Calculated properties

Within r2SCAN+D3(BJ)-ATM+SOC, a substitutional Hg impurity at the Cu site (Hg_Cu) in Cu1 Sb3 Sr2 Zn2 (#194) (1 in every 6 substituted) is found to have a substitution energy E_sub of 0.55 eV.
Within SevenNet-l3i5+D3(BJ) (machine-learned potential), Cu1 Ga1 Rh1 Ta1 (#216) (remark: without LO-TO splitting) is found to have a highest phonon wavenumber at q = 0 (without LO–TO splitting) of 208 cm⁻¹.
A substitutional In impurity at the Mn site (In_Mn) in full-Heusler MnCo₂Sn (1 in every 8 substituted) was studied in PBEsol, where its substitution energy E_sub equals 1.00 eV.
A substitutional Pb impurity at the Bi site (Pb_Bi) in Bi1 F5 Ni1 (#15) (1 in every 4 substituted) was studied in r2SCAN+rVV10 (remark: not the ground state; doubtful: it includes the strain energy of another functional's geometry), where its substitution energy E_sub equals 1.13 eV.